DFT results

## hexagonal molybdenum niobium sulfide MoNbS₄ (space group P6̄m2)
optB88-vdW results
N(E) within ~0.2 eV of EF: 0.440 states/eV per atom

## cubic intermetallic Li₂InPb (space group Fm3̄m)
DFT (LDA) results
N(E) within ~0.2 eV of EF: 0.314 states/eV per atom
shear modulus (VRH average): 20.76 GPa
VRH Young's modulus: 53.50 GPa
C11: 55.84 GPa
C12: 35.38 GPa
C44: 33.21 GPa

## monoclinic titanium platinum silicide Ti₃PtSi₄ (space group Pm)
revTPSS results
calculated E_gap: 0.00 eV

## vanadium rhenium sulfide VReS₄, 2D sheet
DFT-PBEsol results
average nearest-neighbor distance: 2.333 angstrom
thickness d from the bottommost to the topmost atom: 3.049 angstrom
lattice constant a: 3.084 angstrom
b: 5.355 angstrom
average V-site bond length (6 nearest neighbors): 2.331 angstrom

## Cu2AlGaO4 (space group Imm2), +1% biaxial strain in the (001) plane, other dimensions held
r²SCAN+D4 results
average electron effective mass: 0.55 m_0

## Be4ReGa (space group F-43m), +2% uniaxial strain along [111]
SevenNet-l3i5 (machine-learned potential) results
volume: 10.1 Å3/atom

## MgGeN2 (space group P3m1), +1% biaxial strain in the (0001) plane, other dimensions held
DFT-PBE results
total energy per atom referenced to zero strain: 2.217 meV atom⁻¹
direction-averaged in-plane stress σip (positive for tension): 3.064 GPa

## trigonal niobium tantalum nitride NbTaN₂ (space group P3̄m1)
DFT-PBEsol results
N(E) within ~0.2 eV of EF: 0.261 states/eV per atom
average Fermi velocity: 4.686 10⁵ m/s
shear modulus (VRH average): 204.9 GPa
VRH Young's modulus: 512.3 GPa
C11: 525.9 GPa
C12: 281.9 GPa

## tetragonal Ca₂GeP₄Ti (space group I4̄)
PET-OMAD-S (machine-learned potential) results
volume: 22.4 Å3/atom

## monoclinic indium gallium aluminum phosphide InGaAlP₃ (space group Cm), -1% uniaxial strain parallel to [010]
GFN1-xTB (tight binding) results
total energy per atom referenced to zero strain: 0.682 meV atom⁻¹
longitudinal stress in uniaxial tension (+) or compression (−): -0.931 GPa

## Ti3W3Al2C4 (space group P-3m1)
DFT-PBE results
softest optical mode frequency at q = 0 (negative if unstable): 56.47 cm^-1

## monoclinic yttrium lutetium oxide YLuO₃ (space group P2₁/m)
DFT-r2SCAN results
ΔHf: -3.94 eV per atom

## orthorhombic O₅SbTa (space group Cmcm), under 6 GPa pressure
DFT-PBE results
volume: 17.2 Å3/atom

## cubic molybdenum gallium arsenide Mo₆GaAs (space group Pm3̄), biaxially strained by +2% in the (001) plane
DFT-PBE results
total energy per atom referenced to zero strain: 15.74 meV atom⁻¹
direction-averaged in-plane stress σip (positive for tension): 8.286 GPa

## tetragonal magnesium zinc phosphide Mg₂ZnP₂ (space group I4/mmm)
DFT-PBEsol results
volume: 20.7 Å3/atom

## ScBN2 (space group Aem2), on the lattice of GaBN2
rev-vdW-DF2 results
remark: doubtful
hole effective mass mh* harmonically averaged over directions: 1.339 m_0